| crystal | space group | system | functional | remark | mean high-frequency relative permittivity | polarization-averaged long-wavelength refractive index |
|---|---|---|---|---|---|---|
| Ga4CdP4Se | R3m, #160 | +1% [0001] uniaxial strain, lateral dimensions fixed | PBEsol | doubtful | 10.50 | 3.241 |